- RhRb3H6(110) [Fm-3m], 9.1 Å film: r²SCAN+rVV10 calculated bandgap 2.2 eV
- NiPdF2(11-20) [R-3m], 7.1 Å film: HSE06 hybrid DFT (remark: doubtful) calculated bandgap 0.7 eV
- Au3Sb2 [P-3m1]: HSE06 hybrid DFT calculated bandgap 0.0 eV
- Pd3Co3Fe(100) [Imm2], 6.6 Å film: HSE06 hybrid DFT calculated bandgap 0.0 eV
- MoVPtSe6 [Cm]: HSE06 hybrid DFT calculated bandgap 0.0 eV
- RhMo2Ta3 [P4/mmm]: MGGAC calculated bandgap 0.0 eV
- Sn2AgRh2, (100) film, about 11 Å thick (on the ordered crystal's own axes), with Pd for the outermost Rh: HSE06 hybrid DFT calculated bandgap 0.0 eV
- K2SrZn2SeS3 [Cm]: HSE06 hybrid DFT calculated bandgap 3.1 eV
- PuOCl [P4/nmm]: HSE06 hybrid DFT (remark: doubtful) calculated bandgap 1.5 eV
- YClBr2 [C2/m], sheet, 1 layer: HSE06+D3(BJ) calculated bandgap 5.4 eV
- AlInCl6 [C2]: HISS calculated bandgap 6.0 eV
- Mo2W2NbS10 [Cm], sheet, 1 layer: rVV10 calculated bandgap 0.0 eV